Calculated properties

triclinic Cu2CdSnS2TeSe (space group #1) | r2SCANh (remark: doubtful: it includes the strain energy of another functional's geometry) | E_mix (ref. Cu2CdSnS2Se2 and Cu2CdSnS2Te2, both C2): 5.663 meV/atom